Simulation summary

We ran r²SCAN on BaGaGeH [P3m1] (lattice parameters set to SrGaGeH values) and found that its average Ba-site bond length (3 nearest neighbors) is 2.500 Å.